{"formula": "tetragonal CuMn2InSe4", "sg": "#121", "case": "neutral interstitial O (O_i), 32-atom host supercell, chemical potentials taken from the elemental phases", "xc": "r2SCAN meta-GGA", "remark": "doubtful: it includes the strain energy of another functional's geometry", "defect formation enthalpy ΔHf [eV]": 0.60}
{"formula": "rhombohedral Y8As3Te4S", "sg": "#166", "case": "neutral Y vacancy (V_Y) (next to 2 As, 1 S and 3 Te), 32-atom host supercell, chemical potentials taken from the elemental phases", "xc": "GGA-PBEsol", "defect formation enthalpy ΔHf [eV]": 2.42}